Simulation summary

* VPd3Ni2SiGe2 (Pm): DFT (PBEsol) avg. distance from Si to its 9 NNs 2.465 angstrom, avg. distance from Ge to its 9 NNs 2.532 angstrom
* Ti3Co2NiSi2Ge (Pm): DFT (PBE) avg. distance from Si to its 9 NNs 2.469 angstrom, avg. distance from Ge to its 9 NNs 2.549 angstrom